First-principles data

crystal & symmetry & method & static dielectric constant κ \\
\hline
tetragonal magnesium cadmium sulfide (MgCdS₂) & P4̄m2, no. 115 & r2SCAN & 7.5 \\
hexagonal calcium copper phosphide (Ca₄CuP₃) & P6₃/mmc, no. 194 & r2SCAN & 16.5 \\
popovite (Cu₅O₁₀As₂) & - & r²SCAN and HSE06 & 9.5 \\
rhombohedral barium manganese ruthenium oxide (Ba₃Mn₂RuO₉) & R3m, no. 160 & r²SCAN+U and HSE06 & 25.0 \\
orthorhombic magnesium titanium oxide (Mg₃Ti₂O₇) & Cmc2₁, no. 36 & r2SCAN & 44.9 \\
CsAs4F13 & I-4 & r2SCAN & 9.8 \\
orthorhombic cesium platinum selenide (Cs₂Pt₃Se₄) & Fmmm, no. 69 & r²SCAN and r²SCAN+rVV10 & 9.0 \\
orthorhombic GdCsSiS₄ & P2₁2₁2₁, no. 19 & r²SCAN+rVV10 and HSE06 & 8.9 \\
tetragonal BiBa₄AsO & I4mm, no. 107 & r²SCAN and r²SCAN+rVV10 & 25.9 \\
cubic MgRbBO₃ & P2₁3, no. 198 & r2SCAN & 5.9 \\
trigonal lanthanum aluminum molybdenum oxide (LaAlMoO₆) & P312, no. 149 & r2SCAN & 43.2 \\
tetragonal CoCu₂Sr₂O₂S₂ & I4/mmm, no. 139 & r²SCAN and PBEsol+U & 17.4 \\
orthorhombic Al₂CuSi₂O₇F₂ & Pnma, no. 62 & r²SCAN and HSE06 & 5.8 \\
scheelite-type BiLiF₄ & - & r2SCAN & 18.8 \\
monoclinic Ag₂IF·H₂O & P2₁, no. 4 & r²SCAN and r²SCAN+rVV10 & 8.7 \\
rhombohedral calcium nickel titanium oxide (Ca₂NiTiO₆) & R3̄, no. 148 & r²SCAN+U & 49.1 \\
MnAl2SeS3 & P1 & r²SCAN and HSE06 & 7.2 \\
triclinic LiHC₂O₂ & P1̄, no. 2 & r2SCAN & 4.4 \\
tetragonal barium gold fluoride (BaAuF₄) & I4/mcm, no. 140 & r²SCAN and HSE06 & 6.6 \\
triclinic CoMoO₃(SeO₃)·H₂O & P1̄, no. 2 & r²SCAN+U and HSE06 & 9.9 \\
orthorhombic cesium potassium gold oxide (CsK₂AuO₂) & Pnma, no. 62 & r2SCAN & 8.4 \\
Zn2InCr3S8 & R-3m & r²SCAN and HSE06 & 10.9 \\
Li2TiF6 & P42/mnm & r2SCAN & 8.4 \\
Nd3Si2O8Cl & C2/c & r2SCAN & 12.3 \\
monoclinic C₅H₁₁CoNO₇S & P2₁, no. 4 & r²SCAN+rVV10 and HSE06 & 4.2 \\
monoclinic Ca₅Si₂N₆ & C2/m, no. 12 & r2SCAN & 22.9 \\
PbReO4Cl & Pmn21 & r2SCAN & 22.2 \\
monoclinic MnS₃O₉ & Cc, no. 9 & r²SCAN+U and HSE06 & 7.4 \\
trigonal palladium tin fluoride (PdSnF₆) & P3̄1c, no. 163 & r²SCAN and HSE06 & 5.4 \\
BiInAl2S6 & C2/c & r2SCAN & 16.2 \\
monoclinic BaThP₂O₈ & C2/c, no. 15 & r2SCAN & 14.5 \\
KMnCl3·2H2O & P-1 & r²SCAN+U and HSE06 & 6.2 \\